RPBE gives a Mo(Ti) center in TiSi2 (space group Fddd, #70) (with a the shortest axis and c the longest) (remark: not checked against measurements) a formation energy relative to that of Mo's most stable site (extreme Ti-rich limit, where a native defect costs no energy) of 0.00 eV, a formation energy relative to that of Mo's most stable site (extreme Si-rich limit, where a native defect costs no energy) of 0.00 eV and a formation energy relative to that of Mo's most stable site (chemical potentials midway between their two extremes) of 0.00 eV.